- m-zirconium(IV) oxide, point defect Se_{O}, charge +1, spin 1/2, on the O site with 3 Zr at a mean 2.09 Å, about C1 symmetry, nucleus: O with 3 Zr at 2.09 to 2.20 Å, 2.58 Å from the atom with the most spin: DFT-HSE06 (remark: this charge is never the stable one) atomic p spin population ρp (PAW sphere) 0.035 electrons
- zinc blende indium monophosphide, point defect C_{In}, charge -1, C relaxed off the site, no free-carrier scattering, 1e20 defects/cm³: r2SCAN + T-matrix and Boltzmann transport (remark: this method missed its lab check on dopants that give free carriers; rough, as its electronic state depends on the k-points) LTC at room temperature with the defect modelled solely by its mass difference ΔM 33.5 W/mK
- HfZrO4 (Pc), C on O's site next to Y on Hf's site, polar orthorhombic phase, Hf and Zr in alternate (001) planes, charge -1, on the O site with 2 Hf at 2.12 to 2.24 Å and 2 Zr at 2.15 to 2.26 Å: DFT-r2SCAN (remark: such values missed their lab check, which had only other elements; the frozen core may make Hf's shifts 10 to 20% too large) initial-state Hf 4f BE shift vs. pristine bulk (one atom, 2.6 Å from defect center) -0.76 eV
- α-cristobalite SiO₂(101) surface with 2.4 trimethylsiloxy groups/nm² and 2.4 OH/nm², etch step (*O)Si(CH3)3 + HF(g) + H2O(g) → (*O)SiF(CH3)2 + CH4(g) + H2O(g) (HF replacing CH3, with H2O as the proton's relay), 1.63 nm² cell: r2SCAN+rVV10 ZPVE correction to the activation barrier from the adsorbed state -0.07 eV, ΔZPE of the transition state relative to the separated reactants 0.12 eV, ZPE correction to ΔE_coads of both molecules before reaction 0.20 eV, zero-point vibrational energy correction to the overall reaction energy, separated reactants to separated products 0.02 eV
- interstitial K near the Si(001)/Si₄O₅N₂ interface, 0.3 Å into the Si from interface 2, bonded to 1 H + 2 N + 6 O at charge +1, bonded to 1 H + 2 N + 2 O + 2 Si at charge -1: HISS (remark: one site in one model; shallow levels aren't counted; its depth differs with its charge) Fermi-level-independent charge state within the band gap of Si 1 e
- BAs (F-43m) with Se on 6.25% of the As sites (2.3×10²¹ cm⁻³), periodic array of neutral dopants, at the undoped r2SCAN lattice, no spin-orbit coupling: HSE06 on r2SCAN geometries (remark: this method missed its lab check) calculated change in Eg on adding as many electrons to the undoped host in jellium -0.066 eV, electron effective mass from the plasma frequency (undoped host in jellium, same n) 0.386 m0, intraband plasma frequency of the pure host at equal electron doping with a homogeneous neutralizing background 2.86 eV
- Ge(110) with 1 ML on-top H (one per top Ge) and 17.7 O/nm² adsorbed, 1.36 nm² cell: r2SCAN+rVV10 (remark: a rebuilt layer, which a real surface needn't reach) total number of ruptured back bonds in the cell 12
- fluorinated wurtzite ZnO(10-10), with 11.9 F per nm², ligand transfer F* + WCl6 → Cl* + WFCl5, which hands Cl to a top Zn atom (originally bonded to 4 F and 1 O), 1.34 nm² cell: r2SCAN+rVV10 (remark: the surface is metastable, as it has a lower form) d(Cl–Zn) of the new bond in the product 2.29 Å
- Al2O3 on As-terminated In0.5Ga0.5As(001), added O atom (bonded to 1 Al at 1.72 Å and 1 Ga at 1.81 Å with an angle of 137°; 0.7 Å into the In0.5Ga0.5As from the interface) at an As dangling bond (backed by one Al, one Ga and one In) with O in place of the As (charge 0; 0.7 Å into the In0.5Ga0.5As from the interface) in a stack: r2SCAN ΔSCF on HSE06 geometries (remark: atoms' shifts narrowly missed their lab check; one small model of the interface; the alloy is an ordered stand-in; includes this model's interface dipole) O 1s chemical shift from the average binding energy in the bulk-like region of the amorphous Al₂O₃ in the absence of the defect -2.65 eV
- the reaction Ni(dmap)2* → Ni(CH3N(CH3)CHCH(CH3)O)(dmap)* + H* on Ni/Si-terminated NiSi(111) precovered with 2.6 H per nm², 1.54 nm² cell, dmap: 1-dimethylamino-2-propoxide: optB88-vdW//rev-vdW-DF2 (remark: the same calculation in rev-vdW-DF2 missed its lab check on clean surfaces' barriers; the clean surface was searched harder than the layer; further bonds break past the saddle) ETS(covered) − ETS(clean), both relative to the gas phase 0.66 eV
- bare Si(100) in the p(2×2) buckled-dimer reconstruction, C atom (in C9H24HfN3; bonded to 3 H and N; one of 3 alike) of the adsorbed product of the step Hf(NEtMe)4 → Hf(NEtMe)3* + NEtMe*, coverage 0.85 per nm²: PBEsol ΔSCF on r2SCAN+rVV10 geometries (remark: not checked against measurements; the product may have lower forms) carbon 1s core-electron binding-energy shift relative to C bonded to 3 H and N in gaseous Hf(NEtMe)4, averaged over 4 such atoms 0.08 eV
- clean Ta(110), C atom (in C5H12AlO; bonded to 3 H and C, and to Ta of the surface) of reacted AlMe2(OiPr) (split into C5H12AlO (on Ta) and H (on Ta)), coverage 0.81 per nm²: PBEsol ΔSCF on r2SCAN+rVV10 geometries (remark: its lab check passed, but had no case like this; other products may be lower) C 1s binding energy (referenced to the Fermi level, calibrated to one measured line) 284.69 eV